Simulation summary

1. bulk crystalline HfF4 (space group C2/c), etch reaction HfF4(s) + 2 PEt3(g) → HfF4(PEt3)2(g): RPBE//r²SCAN+rVV10 (remark: only r2SCAN+rVV10 has a lab check's verdict) ΔE_rxn per atom removed (overall reaction) -0.20 eV
2. Hf0.5Zr0.5O2:Y (6.25 cat%) in the monoclinic P21/c phase with compensating V_O on 1.56% of sites, in-plane lattice fixed to the polar phase's (001) plane at +3% biaxial strain, most stable orientation of this phase, one Hf15Zr15Y2O63 special quasirandom structure: PBEsol (remark: not checked against measurements) pseudocubic lattice parameter, shortest axis 5.119 angstrom, intermediate axis length of the pseudocubic unit cell 5.201 angstrom, longest edge of the pseudocubic cell 5.411 angstrom